At the r²SCAN+rVV10 level, fcc Pt (111) grown on cubic ZrC (100) shows a work of separation of 3.55 J/m², a shortest distance across of 2.08 Å and a contact potential of 1.76 eV. At the r²SCAN+rVV10 level, tetragonal BiOBr (001) grown on cubic SrTiO3 (100), fit 2 shows a work of separation of 0.326 J/m² and a shortest distance across of 3.13 Å. At the r²SCAN+rVV10 level, Pd(111) on ZnAl2O4(001) (spinel structure) (remark: this method failed a lab check: a work of adhesion's change between two substrates) shows a work of separation of 1.06 J/m², a work of adhesion (at most twice the metal's surface energy) of 1.06 J/m² and a contact angle of 116 degrees. At the r²SCAN+rVV10 level, hexagonal Zr (10-11) grown on tetragonal NbP (101) shows a work of separation of 5.14 J/m², a shortest distance across of 2.63 Å and a contact potential of -1.77 eV.